## TaNbO5 (space group Pm), -1.2% biaxial strain in the (001) plane
PBEsol results
elastic strain energy: 4.987 meV/atom
mean in-plane stress σ_∥ (positive = tensile): -4.684 GPa

## Na2Sb2TeSe3 (space group Pm), -3% biaxial strain in (001), no Poisson relaxation
PET-OMat-S (machine-learned potential) results
elastic strain energy: 14.58 meV/atom
mean in-plane stress σ_∥ (positive = tensile): -2.959 GPa

## HfTaNbN3 (space group Cm), under +2.25% shear between [001] and [010]
MACE-MPA-0 (machine-learned potential) results
elastic strain energy: 2.930 meV/atom
τ: 3.771 GPa

## CuIn5S4Se4 (space group Cmm2), uniaxial ε_[010] = -4.5%, ε_⊥ = 0
r2SCAN results
elastic strain energy: 12.25 meV/atom
σ (uniaxial, tension positive): -3.328 GPa

## HfTiCSi (space group R3m), +4.5% biaxial strain in (0001), no Poisson relaxation
CHGNet 0.3.0 (machine-learned potential) results
elastic strain energy: 48.68 meV/atom
mean in-plane stress σ_∥ (positive = tensile): 11.20 GPa

## GeSi2N4 (space group P21/m), uniaxial ε_[001] = +1%, ε_⊥ = 0
SevenNet-0 (machine-learned potential) results
elastic strain energy: 1.246 meV/atom
σ (uniaxial, tension positive): 3.537 GPa

## NiAg (space group R-3m), [0001] axis strained uniaxially by +1%
SevenNet-l3i5 (machine-learned potential) results
elastic strain energy: 0.726 meV/atom
σ (uniaxial, tension positive): 1.571 GPa

## GeSi3O8 (space group C2), [010] axis strained uniaxially by +1.2%
AM05 results
elastic strain energy: 0.304 meV/atom
σ (uniaxial, tension positive): 0.589 GPa

## MgZn2O3 (space group P3m1), (10-10) in-plane biaxial strain of +0.75%
PET-OMat-S (machine-learned potential) results
elastic strain energy: 0.780 meV/atom
mean in-plane stress σ_∥ (positive = tensile): 1.362 GPa

## TaW6 (space group I4/mmm), (001) in-plane biaxial strain of +0.75%
EAM (force field) results
elastic strain energy: 2.792 meV/atom
mean in-plane stress σ_∥ (positive = tensile): 3.688 GPa

## zinc-blende InAs, -2.4% biaxial strain in (001), no Poisson relaxation
GFN1-xTB (tight binding) results
elastic strain energy: 11.90 meV/atom
mean in-plane stress σ_∥ (positive = tensile): -2.999 GPa

## BaTiO3 (space group Amm2), (001) in-plane biaxial strain of -2.4%
PET-MAD-S 1.6 (machine-learned potential) results
elastic strain energy: 16.39 meV/atom
mean in-plane stress σ_∥ (positive = tensile): -8.834 GPa

## MoRu (space group P-6m2), [11-20] axis strained uniaxially by +1%
MACE-MPA-0 (machine-learned potential) results
elastic strain energy: 1.042 meV/atom
σ (uniaxial, tension positive): 2.218 GPa

## CoRh2CuAl8 (space group Cmmm), (100) in-plane biaxial strain of -3%
CHGNet 0.3.0 (machine-learned potential) results
remark: doubtful: it relaxed to a cell whose proportions differ from the given one's by over 8%
elastic strain energy: 11.47 meV/atom
mean in-plane stress σ_∥ (positive = tensile): -3.806 GPa

## InTaO4 (space group Cmmm), (100) in-plane biaxial strain of +1%
PBE results
elastic strain energy: 2.800 meV/atom
mean in-plane stress σ_∥ (positive = tensile): 3.771 GPa

## Li4CaCdGe2 (space group R-3m), +2% biaxial strain in (0001), no Poisson relaxation
SevenNet-0 (machine-learned potential) results
elastic strain energy: 3.747 meV/atom
mean in-plane stress σ_∥ (positive = tensile): 1.552 GPa